Computed values

crystal, system, functional, remark, result
InAs (F-43m) with Ge on 6.25% of the In sites (1.1×10²¹ cm⁻³), "periodic array of neutral dopants, at the undoped r2SCAN+rVV10 lattice, no spin-orbit coupling", LAK on r2SCAN geometries, not checked against measurements; the sampled k-points may miss some valleys, Fermi level above the conduction band edge (undoped host with as many electrons in jellium) 1.318 eV
β-Ga2O3 (space group C2/m) doped with 3.2×10²¹ cm⁻³ Si (8.33% substitution on the Ga sublattice), "dopants: neutral and periodic, site neighbors: 4 O, lattice: undoped r2SCAN, SOC: off", r²SCAN, not checked against measurements, Fermi level above the conduction band edge (undoped host with as many electrons in jellium) 1.909 eV
InGaZnO4 (R3m) with Si on 4% of the In sites (4.9×10²⁰ cm⁻³), "crystal with Ga and Zn in separate layers, periodic array of neutral dopants, at the undoped r2SCAN lattice, no spin-orbit coupling", LAK on r2SCAN geometries, not checked against measurements, Fermi level above the conduction band edge (undoped host with as many electrons in jellium) 0.763 eV
2H-MoSe2 (P63/mmc) with Cl on 2.08% of the Se sites (6.7×10²⁰ cm⁻³), "bulk layered crystal, periodic array of neutral dopants, at the undoped r2SCAN+rVV10 lattice, no spin-orbit coupling", r2SCAN on r2SCAN+rVV10 geometries, not checked against measurements; the sampled k-points may miss some valleys, Fermi level above the conduction band edge (undoped host with as many electrons in jellium) 0.133 eV
ZnO (P63mc) with Lu on 2.78% of the Zn sites (1.2×10²¹ cm⁻³), "periodic array of neutral dopants, at the undoped r2SCAN lattice, no spin-orbit coupling", HSE06 on r2SCAN geometries, not checked against measurements, Fermi level above the conduction band edge (undoped host with as many electrons in rigid bands) 1.175 eV; density of states at the Fermi level (undoped host with as many electrons in rigid bands) 1.9e+21 per eV per cm³
"ZnO:Ga (P6_3mc, N_Ga = 5.9×10²⁰ cm⁻³, substitutional on 1.39% of the Zn sublattice)", "periodically repeated neutral dopants, lattice constants fixed at the undoped r2SCAN values, no SOC", r²SCAN, not checked against measurements, Fermi level above the conduction band edge (undoped host with as many electrons in rigid bands) 0.869 eV; density of states at the Fermi level (undoped host with as many electrons in rigid bands) 1.4e+21 per eV per cm³
"Ge-doped GaAs (F-43m, 8.1×10²⁰ cm⁻³, 3.7% of Ga sites substituted)", "periodically repeated neutral dopants, lattice constants fixed at the undoped r2SCAN values, no SOC", HSE06 on r2SCAN geometries, not checked against measurements, Fermi level above the conduction band edge (undoped host with as many electrons in rigid bands) 0.765 eV; density of states at the Fermi level (undoped host with as many electrons in rigid bands) 5.6e+21 per eV per cm³
InGaZnO4 (R3m) with Sb on 11.1% of the Zn sites (1.4×10²¹ cm⁻³), "crystal with Ga and Zn in separate layers, periodic array of neutral dopants, at the undoped r2SCAN lattice, no spin-orbit coupling", r²SCAN, not checked against measurements, Fermi level above the conduction band edge (undoped host with as many electrons in rigid bands) 1.338 eV; density of states at the Fermi level (undoped host with as many electrons in rigid bands) 2.1e+21 per eV per cm³
P63mc phase of GaN incorporating 1.2×10²¹ S atoms per cm³ in place of 2.78% of its N atoms, "periodically repeated neutral dopants, lattice constants fixed at the undoped r2SCAN values, no SOC", LAK on r2SCAN geometries, not checked against measurements, Fermi level above the conduction band edge 1.277 eV
"Si-doped GaAs (F-43m, 6.9×10²⁰ cm⁻³, 3.12% of Ga sites substituted)", "periodically repeated neutral dopants, lattice constants fixed at the undoped r2SCAN values, no SOC", TASK on r2SCAN geometries, not checked against measurements; the sampled k-points may miss some valleys, Fermi level above the conduction band edge (undoped host with as many electrons in jellium) 0.654 eV
R3m phase of InGaZnO4 with niobium impurities occupying 6.25% of the zinc lattice sites (7.7×10²⁰ per cm³), "periodically doped crystal, Ga and Zn segregated by layer, neutral dopants, cell held at the pristine r2SCAN size and shape, no spin-orbit interaction", r²SCAN, "not checked against measurements; dopant states pin the Fermi level, so the carrier count is an estimate", Fermi level above the conduction band edge (undoped host with as many electrons in rigid bands) 1.238 eV; density of states at the Fermi level (undoped host with as many electrons in rigid bands) 1.9e+21 per eV per cm³
bulk GaAs (F-43m) in which Se substitutes for 6.25% of the As (N_Se = 1.4×10²¹ cm⁻³), "periodically repeated neutral dopants, lattice constants fixed at the undoped r2SCAN values, no SOC", TASK on r2SCAN geometries, not checked against measurements; the Fermi level is uncertain; the sampled k-points may miss some valleys, Fermi level above the conduction band edge 0.854 eV